Calculated properties

Calculations on a single Mo adatom on Cu(111) with Pt in a quarter of its top layer with transition-state theory on PBEsol with r2SCAN+rVV10's prefactor (remark: not checked against measurements; the added element's arrangement is assumed) yield a site-to-site jump frequency per path along the easiest direction at 25 °C of 3e+08 s⁻¹, a site-to-site jump frequency per path along the easiest direction at 100 °C of 1.7e+09 s⁻¹, a site-to-site jump frequency per path along the easiest direction at 250 °C of 1.2e+10 s⁻¹ and a site-to-site jump frequency per path along the easiest direction at 400 °C of 3.7e+10 s⁻¹.